Calculated properties

| formula | symmetry | theory | calculated bandgap [eV] |
|---|---|---|---|
| ZrGeO₄ | I4₁/a, No. 88 | DFT-LDA | 3.80 |